Computed values

Task: estimate the PET-OMat-S (machine-learned potential) result for C15b MgCu4Sn (+2% uniaxial strain along [110]).
Answer: strain-induced change in total energy 2.447 meV atom⁻¹ and uniaxial tensile stress (negative in compression) 2.607 GPa

Q: What does EAM (force field) give for hcp gold (P6_3/mmc) (+1.6% biaxial strain in the (11-20) plane)?
A: The strain-induced change in total energy is 4.912 meV atom⁻¹ and the average in-plane stress (tensile positive) is 3.027 GPa.

Q: What does CHGNet 0.3.0 (machine-learned potential) give for tetragonal Pb2TiMnO6 (P4/mmm) (-2.4% uniaxial strain along [110])?
A: The strain-induced change in total energy is 3.827 meV atom⁻¹ and the uniaxial tensile stress (negative in compression) is -4.289 GPa.

Q: What does MACE-MPA-0 (machine-learned potential) give for orthorhombic SrPbTi2O6 (Pmm2) (+2.4% biaxial strain in the (100) plane)?
A: The strain-induced change in total energy is 5.896 meV atom⁻¹ and the average in-plane stress (tensile positive) is 2.771 GPa.